DFT results

[r²SCAN] LiMg2Pt in Fm-3m: formation energy = -0.65 eV/atom
[HSE] Rb₂Li₂TiS₄ in C222: formation energy = -1.51 eV/atom
[r²SCAN] Li₂(BH₄)Br in Pna2₁: formation energy = -0.71 eV/atom
[r²SCAN] Ho₂MgGe₂ in P4/mbm: formation energy = -0.88 eV/atom